Computed values

Within r2SCAN+rVV10, La4Pt3Te(10-12) [No. 194] is found to have a work function Φ of 3.24 eV.